Computed values

crystal, symmetry, functional, remark, net spin moment [μB per atom]
Cs2CrSnCl6, I4/mmm, r2SCAN+rVV10, the magnetic order is undecided, 0.4
PbMn2GeO6, R3, r2SCAN+rVV10, -, 0.0
scandium(III) bromide, P63/mmc, r2SCAN+D4, -, 0.0
alpha-BIBO, C2, optB86b-vdW, -, 0.0
BiGaIrO6, P312, r2SCAN, -, 0.0
Cs2NiCl5, P4/mmm, r2SCAN, -, 0.0
MnScTaO5, Cmc21, PBE, -, 0.0
KAgPbF6, R3, r2SCAN, -, 0.0
CsBCl4, F-43m, PBE, -, 0.0
Tl2GeBr4Cl2, Imm2, rev-vdW-DF2, -, 0.0
Ti4TaMn2Si, I4/mcm, r2SCAN, -, 0.2
thallous perrhenate, C2/m, r2SCAN+rVV10, -, 0.0